Calculated properties

When one N2 molecule in a-SiN:H with 20 at.% H (Si44N62H26 model) (at one cell's bottleneck, in a ring of 7 Si and 7 N atoms, centred 1.82 Å from the nearest atom of the undisturbed glass, closest contact N to H 2.21 Å, at the transition state) is calculated with r2SCAN+rVV10 (remark: the glass is a bond-switching model; for the intact gas, which may also react with the glass), the Bader charge of the molecule is -0.19 e, the bond length in the molecule is 1.123 Å, the largest displacement of an atom of the glass is 0.88 Å and the strain energy of the glass is 1.17 eV.

When one H2O molecule in amorphous-phase Ta2O5 (solute at rest in its lowest-energy site in one amorphous cell, centred 2.3 Å from the nearest atom of the solute-free host, minimum solute–host separation r(H–O) = 1.75 Å) is calculated with r2SCAN+rVV10 (remark: a learned potential made the glass; for the intact gas, which may also react with the glass), the Bader charge of the molecule is 0.03 e, the longest bond length in the molecule is 0.991 Å, the largest displacement of an atom of the glass is 0.37 Å and the strain energy of the glass is 0.57 eV.

When one CO2 molecule in amorphous SiO2 (at one cell's bottleneck, in a ring of 9 Si and 9 O atoms, centred 2.2 Å from the nearest atom of the undisturbed glass, closest contact C to O 2.49 Å, at the transition state) is calculated with r2SCAN+rVV10 (remark: a learned potential made the glass), the Bader charge of the molecule is -0.03 e, the longest bond length in the molecule is 1.169 Å, the largest displacement of an atom of the glass is 0.36 Å and the strain energy of the glass is 0.36 eV.

We ran r2SCAN+rVV10 on one NH3 molecule in amorphous SiBCN with 8% H (modelled as Si28B24N54C8H10) (at one cell's lowest site, centred 1.83 Å from the nearest atom of the undisturbed glass, closest contact N to Si 1.88 Å, at rest) (remark: the glass is a bond-switching model; bonds of the glass change; for the intact gas, which may also react with the glass; counted from a lower form of the glass) and found that its Bader charge of the molecule is 0.01 e, its longest bond length in the molecule is 1.053 Å, its largest displacement of an atom of the glass is 1.43 Å and its strain energy of the glass is 0.51 eV.

When one triplet O2 molecule in hydrogenated amorphous silicon carbonitride (SiCN:H) with 21% H (modelled as Si46N32C26H28) (at one cell's bottleneck, in a ring of 9 Si, 4 C and 5 N atoms, centred 1.37 Å from the nearest atom of the undisturbed glass, closest contact O to H 1.74 Å, at the transition state) is calculated with r2SCAN+rVV10 (remark: the glass is a bond-switching model; the search can miss sites where the gas takes an electron or reacts; for the intact gas, which may also react with the glass; another electronic state may be lower), the Bader charge of the molecule is -0.19 e, the share of the free molecule's spin that stays on it is 0.89, the bond length in the molecule is 1.238 Å, the largest displacement of an atom of the glass is 0.90 Å and the strain energy of the glass is 0.70 eV.

We ran r2SCAN+rVV10 on one Cl2 molecule in amorphous organosilicate dielectric (SiCOH) with a CH2 bridge fraction of 0.25 (model composition Si32C16O48H32) (solute at rest in its lowest-energy site in one amorphous cell, centred 2.85 Å from the nearest atom of the solute-free host, minimum solute–host separation r(Cl–H) = 2.42 Å) (remark: the glass is a bond-switching model; for the intact gas, which may also react with the glass) and found that its Bader charge of the molecule is -0.05 e, its bond length in the molecule is 2.008 Å, its largest displacement of an atom of the glass is 0.20 Å and its strain energy of the glass is 0.03 eV.

We ran r2SCAN+rVV10 on one N2 molecule in amorphous-phase Si4O5N2 (at one cell's bottleneck, in a ring of 6 Si, 3 N and 3 O atoms, centred 1.89 Å from the nearest atom of the undisturbed glass, closest contact N to O 2.50 Å, at the transition state) (remark: a learned potential made the glass) and found that its Bader charge of the molecule is -0.07 e, its bond length in the molecule is 1.111 Å, its largest displacement of an atom of the glass is 0.64 Å and its strain energy of the glass is 0.49 eV.

When one CO2 molecule in hydrogenated amorphous silicon, with 10% H (modelled as H12Si108) (at one cell's lowest site, centred 2.16 Å from the nearest atom of the undisturbed glass, closest contact C to H 2.29 Å, at rest) is calculated with r2SCAN+rVV10 (remark: a learned potential made the glass; for the intact gas, which may also react with the glass), the Bader charge of the molecule is -0.09 e, the longest bond length in the molecule is 1.173 Å, the largest displacement of an atom of the glass is 0.25 Å and the strain energy of the glass is 0.09 eV.